At the hybrid DFT (HSE06) level, TaNbNi(010) in Fddd, No. 70 (8.4-Å-thick slab) shows an electron work function of 4.22 eV.

At the DFT (LDA) level, a (010) thin film of Cr₂B (dichromium boride) (~7 Å thick) shows an electron work function of 4.31 eV.

According to DFT-PBEsol, a (110) thin film of NbAu₂Ag (~8 Å thick) has an electron work function of 4.61 eV.

According to r2SCAN+SOC, La₂PtGa(010) in P2₁/m, No. 11 (10.8-Å-thick slab) has an electron work function of 3.08 eV.

According to hybrid DFT (HSE06), a (001) thin film of Pd₃AuSn (around 9 Å in thickness, indices relative to the ordered structure's axes, outermost Sn exchanged for In) has an electron work function of 4.82 eV.

At the r2SCAN+SOC level, RuIr₅(110) in P4/mmm, No. 123 (5.7-Å-thick slab) shows an electron work function of 5.32 eV.

According to hybrid DFT (HSE06), ZrNiSi₂(001) in Cmcm, No. 63 (5.7-Å-thick slab) has an electron work function of 4.53 eV.

At the DFT-PBEsol level, Hf₂Nb₂Zn(110) in I4/mmm, No. 139 (9.4-Å-thick slab) shows an electron work function of 4.51 eV.

According to DFT (r2SCAN), Co₂ZnSi(110) in P4/mmm, No. 123 (15.2-Å-thick slab) has an electron work function of 4.89 eV.

According to hybrid DFT (HSE06), a (110) thin film of La₄Sc (approx. thickness: 8 Å, orientation: {100} (parent cubic basis), substitution: Gd for outermost La) has an electron work function of 3.22 eV.

At the hybrid DFT (HSE06) level, a (100) thin film of Pd₅Au₇ (t_film ≈ 13 Å, surface ∥ parent {10-12}_hex, Cd replacing the outermost Au) shows an electron work function of 4.72 eV.

At the DFT (r2SCAN) level, a (110) thin film of MnFeAl₂ (thickness ~8 Å, Co replacing the outermost Fe atoms) (remark: doubtful) shows an electron work function of 4.63 eV.

According to DFT-PBEsol, Mg₈La(110) in I4/mmm, No. 139 (20.3-Å-thick slab) has an electron work function of 3.41 eV.

At the TM level, the (0001) surface of Pt7Au2 in P-31m (13.7 Å film) shows an electron work function of 5.77 eV.

At the r2SCAN+rVV10 level, FePdSb₄(010) in P2₁/c, No. 14 (12.7-Å-thick slab) shows an electron work function of 4.38 eV.

At the r2SCAN+rVV10 level, Co₄Cu(101) in I4/m, No. 87 (8.9-Å-thick slab) shows an electron work function of 4.24 eV.